Calculated properties

1. InEt3 adsorbed on hydroxylated α-Al2O3(0001), with 15.3 bridging OH per nm², coverage 0.73 per nm², intact: r2SCAN+rVV10 deformation energy of the surface 0.16 eV, deformation energy of the adsorbate 0.34 eV, interaction energy of the deformed adsorbate and surface -1.92 eV, nonlocal dispersion term of the adsorption energy -0.60 eV
2. B–O bond cleavage in B(OH)F-OSi(OH)₃ (a borosilicate glass cluster model) by HF₂⁻ in aqueous solution, 3 additional explicit water molecules, 1 M etchant, associative mechanism: r2SCAN-D4/SMD//B3LYP-D4 (remark: this method missed its lab check) Gibbs energy barrier at 25 °C (largest rise from the reactants or any minimum reached first) 52.7 kJ/mol, log10 of the Eyring rate per bond in s⁻¹ (25 °C, 1 mol/L of etchant) 3.6
3. Pbcn TiO₂ (100) slab model (α-PbO₂ prototype, 2 cation layers, no substrate), bare slab, Miller indices for a 4.5 × 5.5 × 4.9 Å cell: r2SCAN+rVV10 (remark: not checked against measurements; the film left that phase as it relaxed, and what it became depends on the search; the k-mesh can miss a band edge) ionisation energy (mean of both faces) 8.23 eV, electron affinity (mean of both faces) 4.67 eV, computed band gap (counting any surface states) 3.56 eV
4. diamond cubic silicon in Fd-3m, interstitial F paired with a substitutional C impurity, charge +1, atom: F with 2 Si at 1.74 to 1.79 Å, part of the defect: PBEsol ΔSCF on r2SCAN geometries (remark: such values missed their lab check, which had only other elements; one k-point can split like atoms by about 0.3 eV) core-level F 1s binding-energy shift (relative to interstitial F at charge +1) 0.02 eV
5. H-covered Si(001)-(2×1) having one C atom as the nearest non-bonded neighbour of the reaction site among equivalent top-layer sites, reaction H* + H* → H2(g) (recombinative desorption) at the two atoms of one dimer (Si-H and Si-H), lateral cell area of 2.36 nm²: HSE06-D3(BJ)//r2SCAN+rVV10 with a ωB97M-V cluster correction (remark: not checked against measurements) reaction energy (to the separated products) 2.28 eV, reaction energy (to the adsorbed products, before desorption) 2.22 eV, desorption energy of the gaseous product 0.06 eV
6. the reaction Mo(C6H6)(CO)3* → Mo(cyclo[CCHCHCHCHCH])(CO)3* + H* on Mo(110) precovered with 11.4 O per nm², 1.75 nm² cell: harmonic transition-state theory on rev-vdW-DF2 (remark: this method missed its lab check on clean surfaces' barriers; the layer rearranges into a higher form than its reference, and a lower one may exist; the layer has a lower arrangement that the search missed) log10 of the forward rate constant in s⁻¹ (200 °C) -4.9, log10 of the forward rate constant in s⁻¹ (300 °C) -1.7, log10 of the forward rate constant in s⁻¹ (400 °C) 0.6
7. gaseous CFBrI, name: bromofluoroiodomethyl radical: ωB97M-V without VV10//ωB97X-D3(BJ) (remark: not checked against measurements) mean static electronic polarizability 10.6 Å³
8. N vacancy in a stack of orthorhombic Hf0.5Zr0.5O2 between TiN(111) electrodes, 1.2 angstrom beneath interface no. 1 within the electrode, bonding partners 6 Ti, 6.3×10¹³ per square centimetre: LAK (remark: one site in one model; the oxide holds a little charge at the Fermi level; only its sign was checked against measurements) shift of the electron barrier (positive if the effective work function rises) 0.00 eV
9. a-SiO₂ slab with 4.1 surface OH per nm², reaction O-H* + Hf(OtBu)4 → O-Hf(OtBu)3* + tBuOH (Hf(OtBu)4 = tetrakis(tert-butoxo)hafnium) at a full inhibitor layer of bis(dimethylamino)dimethylsilane (bound by SiMe2(NMe2)2 + H* → SiC4H12N* + C2H7N; 2.1 per nm²), less one molecule per cell,, in-plane cell area 1.45 nm², pressure of the gas 10 Pa: transition-state theory on HSE06-D3(BJ)//r2SCAN+rVV10 (remark: not checked against measurements; crowded by its periodic images; one patch of a glass that a learned potential made; the reference layer relaxed to a lower form; the slab has a lower form; with estimated vibrations) log10 of the net rate per site in s⁻¹, ignoring competing reactions (150 °C) -0.1, log10 of the net rate per site in s⁻¹, ignoring competing reactions (250 °C) -1.1, log10 of the net rate per site in s⁻¹, ignoring competing reactions (350 °C) -1.8
10. gaseous Ga(SH)⁻, doublet, anion of: (sulfanyl)gallium: ωB97X-D3(BJ) zero-point energy 0.216 eV
11. amorphous indium zinc oxide (In:Zn = 1:2 in atomic ratio) with interstitial hydrogen, N = 156 atoms, sample 6: HSE06 (relaxed in HSE06) + transition-state theory with r2SCAN prefactors (remark: a learned potential made the glass; the activation energy is too high, to judge by measurements) log10 of the defect's diffusivity in cm²/s (charge +1, at 100 °C) -17.5, log10 of the defect's diffusivity in cm²/s (charge +1, at 200 °C) -13.9, log10 of the defect's diffusivity in cm²/s (charge +1, at 300 °C) -11.6, log10 of the defect's diffusivity in cm²/s (charge +1, at 400 °C) -9.9
12. surface reaction SiF₃N(CH₃)₂_ads → N(CH₃)₂_ads + SiF₃_ads on tetragonal MoSi₂(112), Si termination: harmonic transition-state theory on RPBE//rev-vdW-DF2 log10 of the backward rate constant in s⁻¹ (300 °C, per site at unit coverages) -5.2, log10 of the reaction probability per collision from the gas (300 °C) -15.2
13. gas-phase abstraction Ru(EtCp)(dmpd) + CH3 → Ru(cyclo[C(CH2CH2)CHCHCHCH])(dmpd) + CH4, dmpd: 2,4-dimethylpentadienyl: PW6B95-D3(BJ)//ωB97X-D3(BJ) (remark: the same calculation in ωB97M-V missed its lab check on activation energies) activation enthalpy at 298 K (from separated reactants, doublet path) 42.7 kJ/mol
14. SiH3(NMe2) adsorbed on bare hexagonal La2O3(0001), coverage 0.83 per nm², intact: r2SCAN+rVV10 (remark: not checked against measurements) adsorption energy (negative if bound) -1.28 eV
15. the reaction Ni(dmap)* → Ni* + dmap* on Ni-terminated δ-Ni2Si(100) (axes b < a < c), dmap: 1-dimethylamino-2-propoxide: optB88-vdW//rev-vdW-DF2 (remark: the same calculation in rev-vdW-DF2 missed its lab check) activation barrier from the adsorbed reactant 1.34 eV
16. dissociation of adsorbed CH₃CH(C)CH₃ into adsorbed CH₃C(C)CH₃ and an adsorbed H atom on Al-terminated γ-TiAl(110): r2SCAN+rVV10//rev-vdW-DF2 (remark: not checked against measurements; the slab's lower magnetic state isn't used) reaction energy (each species adsorbed separately) 0.02 eV